Computed values

Calculations on a single Ge vacancy in the near-interface region of GeO2 on (001)-oriented Ge (5.1 Å into the Ge from interface 1, at a site bonded to 4 Ge) with HSE06 (remark: one site in one model; one charge is only metastable; not converged with the cell's size; this method missed its lab check) yield a (-2/-3) charge transition level above the VBM of amorphous GeO2 of 4.32 eV and a (-2/-3) charge transition level below the CBM of amorphous GeO2 of 0.86 eV.